Computed values

When Cu3Ge4O10(OH)2 in P-1 is calculated with r2SCAN+U+rVV10 (remark: the magnetic order is undecided), the net spin moment is 0.05 μB/atom.
When YAgBr$_{2}$Cl$_{2}$ in #65 is calculated with HSEsol, the net spin moment is 0.00 μB/atom.
We ran r2SCAN+D4 on ZrTe$_{5}$ in #63 and found that its net spin moment is 0.00 μB/atom.
We ran r2SCAN+rVV10 on NaCaAlAs$_{2}$ in #36 and found that its net spin moment is 0.00 μB/atom.
We ran r2SCAN+D4 on Ge$_{3}$P$_{2}$Se$_{3}$ in #160 and found that its net spin moment is 0.00 μB/atom.
When Zn(N$_{3}$)$_{2}$ in #14 is calculated with r2SCAN+rVV10, the net spin moment is 0.00 μB/atom.
When CsPd6Te2 in P4/mmm is calculated with r2SCAN+rVV10, the net spin moment is 0.00 μB/atom.
When Tl(IO$_{3}$)(SeO$_{4}$) in #4 is calculated with r2SCAN+rVV10, the net spin moment is 0.00 μB/atom.
We ran r²SCAN on ZnAlMoO$_{4}$ in #160 and found that its net spin moment is 0.00 μB/atom.
When Cs$_{7}$SbTe$_{2}$ in #71 is calculated with r2SCAN+rVV10, the net spin moment is 0.00 μB/atom.
We ran r²SCAN on Co$_{2}$AlB$_{2}$ in #141 (remark: the magnetic order is undecided) and found that its net spin moment is 0.00 μB/atom.
When leiteite (ZnAs$_{2}$O$_{4}$) is calculated with r²SCAN, the net spin moment is 0.00 μB/atom.
We ran r2SCAN+U on Mg15TiV4O20 in P21/m (remark: the magnetic order is undecided) and found that its net spin moment is 0.05 μB/atom.
When B$_{3}$As$_{2}$P in #36 is calculated with r²SCAN, the net spin moment is 0.00 μB/atom.
When Cs2Cu3O2Br in P-3m1 is calculated with r2SCAN+rVV10, the net spin moment is 0.00 μB/atom.
We ran HSE06 on LuCuMg$_{2}$W$_{4}$O$_{16}$ in #13 and found that its net spin moment is 0.00 μB/atom.
We ran r2SCAN+rVV10 on Mg$_{2}$SnGeP$_{4}$ in #7 and found that its net spin moment is 0.00 μB/atom.
When Ge$_{23}$MoN$_{32}$ in #166 is calculated with r2SCANh (remark: the magnetic order is undecided), the net spin moment is 0.04 μB/atom.
We ran r2SCANh on MgHg$_{3}$Se$_{4}$ in #215 and found that its net spin moment is 0.00 μB/atom.
When ZrCo4Si2 in P42/mnm is calculated with r²SCAN, the net spin moment is 0.83 μB/atom.
When Pb$_{2}$WO$_{5}$ in #12 is calculated with r²SCAN, the net spin moment is 0.00 μB/atom.
We ran r2SCAN+rVV10 on SrZnAsF in R-3m and found that its net spin moment is 0.00 μB/atom.
When Li$_{2}$Ca$_{2}$Sn$_{2}$Te$_{5}$ in #164 is calculated with r2SCAN+rVV10, the net spin moment is 0.00 μB/atom.
When Rb$_{2}$Zn$_{13}$Se$_{14}$ in #115 is calculated with r2SCAN+rVV10, the net spin moment is 0.00 μB/atom.